Calculated properties

orthorhombic Cd2S3Zn [Cmc21, orthorhombic] | r2SCAN+rVV10 | ρ 4.66 g/cm³ | signed distance to the hull of all other phases (positive above) 3 meV atom⁻¹ | cohesive energy E_c 3.11 eV/atom
triclinic Ba24Mo7O48V [P1, triclinic] | r2SCAN meta-GGA (remark: the magnetic order is undecided) | max. atomic moment 0.50 μ_B | magnetic polarization J 0.01 T | energy advantage of parallel spin alignment over the best alternative arrangement 0.0 meV per magnetic atom
rhombohedral Ge4Se3Te [R3m, rhombohedral] | r2SCAN+rVV10 | modulus of rigidity 23 GPa | E 58 GPa
rock-salt HfN [Fm-3m, cubic] | DFT-LDA | bulk modulus K 303 GPa [measured: bulk modulus 306 GPa (rock salt, from single-crystal elastic constants)]